{"compound": "amorphous In-Zn oxide (In:Zn = 1:5)", "system": "Zn atom (neighbours O at 1.94, 2.00 and 2.02 Å; H at 1.61 Å; nearest metal In at 2.85 Å; 1.61 Å from the defect) at an O vacancy with one H 4.0 Å away (charge -1; as H on metal; the missing O was bonded to 4 Zn; the metals nearest to the vacant site are In at 1.9 Å, Zn at 2.0 Å, Zn at 2.0 Å, Zn at 2.0 Å and In at 3.2 Å)", "method": "HSE06 ΔSCF on r2SCAN geometries", "remark": "not checked against measurements; a learned potential made the glass; it may ionize in a larger cell; metals trap two of the electrons, and in HSE06 such forms are almost never as stable as charge +1; without the cell's charged background, about 0.2 eV higher per unit of positive charge", "ΔBE(Zn 2p) relative to the Zn mean in the defect-free film [eV]": -0.09}
{"compound": "Ga-Zn-O in the amorphous phase (Ga:Zn at. ratio 1:1)", "system": "Zn atom (with a share of the trapped electrons; neighbours O at 2.00, 2.09 and 2.17 Å; nearest metal Ga at 2.44 Å; 5.45 Å from the defect) at an O vacancy holding one H (charge -1; as H on metal; the missing O was bonded to 2 Ga and 1 Zn; nearest metals Zn at 1.7 Å, Ga at 1.9 Å, Zn at 2.5 Å, Zn at 3.0 Å and Ga at 3.1 Å)", "method": "LAK ΔSCF on r2SCAN geometries", "remark": "not checked against measurements; a learned potential made the glass; metals trap two of the electrons; includes a lasting rearrangement of the glass; without the cell's charged background, about 0.2 eV higher per unit of positive charge", "ΔBE(Zn 2p) relative to the Zn mean in the defect-free film [eV]": 0.03}
{"compound": "amorphous InGaZnO_x (In/Ga/Zn molar ratio 4/2/3)", "system": "Zn atom (neighbours O at 1.92, 2.00 and 2.06 Å; H at 1.64 Å; nearest metal Zn at 2.98 Å; 1.64 Å from the defect) at an O vacancy holding one H (charge -1; as H on metal; the missing O was bonded to 2 In and 2 Zn; nearest metals In at 1.7 Å, In at 2.1 Å, Zn at 2.3 Å, Zn at 2.3 Å and In at 3.2 Å)", "method": "HSE06 ΔSCF on r2SCAN geometries", "remark": "not checked against measurements; a learned potential made the glass; metals trap two of the electrons, and in HSE06 such forms are almost never as stable as charge +1; without the cell's charged background, about 0.2 eV higher per unit of positive charge", "ΔBE(Zn 2p) relative to the Zn mean in the defect-free film [eV]": -0.05}
{"compound": "amorphous InGaZnO_x (In/Ga/Zn molar ratio 1/1/2)", "system": "Zn atom (neighbours O at 1.86, 1.98 and 2.02 Å; H at 1.63 Å; nearest metal Ga at 2.90 Å; 1.63 Å from the defect) at interstitial H (charge -1; as H on metal; nearest metals Zn at 1.6 Å, In at 1.9 Å, Ga at 2.5 Å, Ga at 3.0 Å and Ga at 3.4 Å)", "method": "LAK ΔSCF on r2SCAN geometries", "remark": "not checked against measurements; a learned potential made the glass; usually not the lowest form at this charge; includes a lasting rearrangement of the glass; without the cell's charged background, about 0.2 eV higher per unit of positive charge", "ΔBE(Zn 2p) relative to the Zn mean in the defect-free film [eV]": -0.23}
{"compound": "zinc-blende ZnS", "space_group": "F-43m", "system": "lead atom occupying a zinc lattice site (Pb_Zn), charge 0, atom: Zn with 4 S at 2.33 to 2.34 Å, 5.4 Å from the defect", "method": "PBEsol ΔSCF on r2SCAN geometries", "remark": "such values missed their lab check, which had only other elements", "Zn 2p core-level binding energy shift from the defect-free crystal [eV]": 0.02}
{"compound": "Ga-Zn-O in the amorphous phase (Ga:Zn at. ratio 1:5)", "system": "Zn atom (with a share of the trapped electrons; neighbours O at 1.99, 2.15 and 2.16 Å; nearest metal Zn at 2.76 Å; 1.79 Å from the defect) at an O vacancy (charge 0; the missing O was bonded to 4 Zn; nearest metals Zn at 1.5 Å, Zn at 1.8 Å, Zn at 1.9 Å, Zn at 2.5 Å and Zn at 3.3 Å)", "method": "r2SCAN ΔSCF", "remark": "not checked against measurements; a learned potential made the glass", "ΔBE(Zn 2p) relative to the Zn mean in the defect-free film [eV]": 0.49}
{"compound": "In-Zn-O in the amorphous phase (In:Zn at. ratio 1:1)", "system": "Zn atom (with a share of the trapped electrons; neighbours O at 1.86, 1.99 and 2.01 Å; nearest metal In at 2.66 Å; 5.62 Å from the defect) at interstitial H (charge -1; as a hydroxyl; nearest metals In at 2.5 Å, In at 2.7 Å, In at 2.8 Å, In at 2.8 Å and In at 3.1 Å)", "method": "HSE06 ΔSCF on r2SCAN geometries", "remark": "not checked against measurements; a learned potential made the glass; it may ionize in a larger cell; metals trap two of the electrons, and in HSE06 such forms are almost never as stable as charge +1; without the cell's charged background, about 0.2 eV higher per unit of positive charge", "ΔBE(Zn 2p) relative to the Zn mean in the defect-free film [eV]": -0.47}
{"compound": "amorphous InGaZnO_x (In/Ga/Zn molar ratio 4/1/1)", "system": "Zn atom (neighbours O at 1.95, 1.96, 1.97 and 2.00 Å; nearest metal In at 3.02 Å; 2.5 Å from the defect) at interstitial H (charge +1; as a hydroxyl; nearest metals Zn at 2.5 Å, In at 2.6 Å, In at 2.6 Å, In at 3.3 Å and Zn at 3.4 Å)", "method": "r2SCAN ΔSCF", "remark": "not checked against measurements; a learned potential made the glass; without the cell's charged background, about 0.2 eV higher per unit of positive charge", "ΔBE(Zn 2p) relative to the Zn mean in the defect-free film [eV]": -0.25}